According to RPBE, B2 ruthenium monoaluminide (1 1 0) (space group Pm-3m, #221) has a RPBE adsorption energy of O of -0.31 eV.